Ru(TMM)(p-cymene)/(CH3)3CNH2 thermal ALD process for Ru on Ru(0001), doses: 10 Pa for 2 s then 100 Pa for 10 s, with 5 s purges, cymene: p-cymene, tmm: trimethylenemethane
functional: a mean-field microkinetic model on rev-vdW-DF2 (worse than guessing on published processes)
remark: this model missed its lab check; the model has no sink for the precursor's carbon, so any that stays limits growth; no growth of Ru, with solid C favoured; that may be false, as this functional puts deposition too far uphill
net Ru growth per cycle (100 °C): 0.00 atoms/nm²
net Ru growth per cycle (200 °C): 0.00 atoms/nm²
net Ru growth per cycle (300 °C): 0.00 atoms/nm²
net Ru growth per cycle (400 °C): 0.00 atoms/nm²

Ru3(CO)12–purge–SiCl4–purge–H2–purge sequence for thermal atomic layer deposition of RuSi on RuSi(110) (CsCl prototype, Ru/Si surface termination), doses: 10 Pa for 2 s then 100 Pa for 10 s then 100 Pa for 10 s, with 5 s purges
functional: a mean-field microkinetic model on RPBE//rev-vdW-DF2 (worse than guessing on published processes)
remark: this model missed its lab check; growth from the precursor alone may be false; the model has no sink for the precursor's carbon, so any that stays limits growth; unlimited, CVD-like growth from an endless supply of gas, off the film's composition
net Ru growth per cycle (100 °C): 12 atoms/nm²
net Si growth per cycle (100 °C): 0.00 atoms/nm²
net Ru growth per cycle (200 °C): 5500 atoms/nm²
net Si growth per cycle (200 °C): 0.00 atoms/nm²
net Ru growth per cycle (300 °C): 150000 atoms/nm²
net Si growth per cycle (300 °C): 0.00 atoms/nm²